Calculated properties

an added La atom in a-SiCN:H (H content 39 at.%) (charge state +1, averaged over cells) was studied in r2SCAN meta-GGA (remark: the glass is a bond-switching model), where its Bader net charge q_B of La at the top of the migration barrier equals 1.97 e, its transition-state total magnetic moment for migration equals 0 Bohr magnetons, its shortest interatomic distance to La at the migration transition state equals 2.13 angstrom and its strain energy of the amorphous host at the migration saddle point equals 6.85 eV. An O atom (bonded to 1 Ga and 3 Zn; 3.27 Å from the defect) at an O vacancy (charge +2; the missing O was bonded to 4 Zn; nearest metals Zn at 2.2 Å, Zn at 2.3 Å, Zn at 2.5 Å, Zn at 2.6 Å and Zn at 2.7 Å) in amorphous InGaZnO_x (In/Ga/Zn molar ratio 1/3/6) was studied in r2SCAN meta-GGA (remark: such values missed their lab check; a learned potential made the glass), where its ¹⁷O QCC (C_Q) equals 2.37 MHz and its EFG asymmetry parameter η equals 0.43. Within B2GP-PLYP-D3(BJ)//ωB97X-D3(BJ), the reaction NbF4(NCO)(g) + e⁻ → NbF3(NCO)⁺(g) + F⁻(g) + e⁻ (remark: not checked against measurements) is found to have a thermochemical onset at 0 K of 9.50 eV. the gas-phase oxidative addition IrCp(CO) + H2O → IrHCp(OH)(CO) was studied in transition-state theory with Eckart tunneling on PW6B95-D3(BJ)//ωB97X-D3(BJ) (remark: the same calculation in ωB97M-V missed its lab check on rates; needs a change of spin, so may be far slower; overstated, as the saddle lies below the reactants; may be far slower at low pressure; strong spin-orbit coupling is left out), where its log10 of the HPL rate coefficient (cm³ molecule⁻¹ s⁻¹) on the singlet PES at 100 °C equals -11.1, its log10 of the HPL rate coefficient (cm³ molecule⁻¹ s⁻¹) on the singlet PES at 200 °C equals -11.7, its log10 of the HPL rate coefficient (cm³ molecule⁻¹ s⁻¹) on the singlet PES at 300 °C equals -12.1 and its log10 of the HPL rate coefficient (cm³ molecule⁻¹ s⁻¹) on the singlet PES at 400 °C equals -12.3. Within r2SCAN meta-GGA, an O atom (bonded to 1 In and 2 Ga; 2.42 Å from the defect) at an O vacancy holding two H (charge 0; as two H on metals; the missing O was bonded to 1 In and 2 Ga; nearest metals Ga at 1.8 Å, In at 2.2 Å, Ga at 2.5 Å, Ga at 2.9 Å and Ga at 3.5 Å) in amorphous In-Ga oxide (In:Ga = 3:1) (remark: such values missed their lab check; a learned potential made the glass) is found to have a ¹⁷O QCC (C_Q) of 6.28 MHz and an EFG asymmetry parameter η of 0.29. A surface Mo atom (bonded to 10 Mo, and to Si of the adsorbate; 0.1 Å above the adsorbate-free surface's top heavy atom) beside the adsorbed product of the step SiH3* → SiH2* + H* (earlier: SiH4 dissociates at its bond to H) on bare Mo(110) (coverage 0.89 per nm²) was studied in r2SCAN+rVV10 (remark: the product may have lower forms), where its shortest Mo-Mo bond distance equals 2.66 angstrom, its length of the longest molybdenum–molybdenum bond equals 3.18 angstrom and its Mo–Si bond length to the adsorbate equals 3.04 angstrom. AlClF2(ads) → AlF2(ads) + Cl(ads) on NiAl(110) with mixed Al/Ni termination was studied in rev-vdW-DF2 (remark: the saddle has no imaginary mode on a rigid slab), where its transition-state Al–Cl bond length for the bond being broken equals 3.13 angstrom, its q_ads(TS), net Bader charge equals -0.49 e and its E_ZPE(TS) − E_ZPE(IS) equals -0.02 eV. An O atom (bonded to 2 Ga and 2 Zn at 1.99 to 2.19 Å) in amorphous InGaZnO4 (cooled at 270 K/ps) (defect-free, quenched sample 6) was studied in HSE06 on r2SCAN geometries (remark: such values missed their lab check; a learned potential made the glass), where its ¹⁷O QCC (C_Q) equals 2.46 MHz.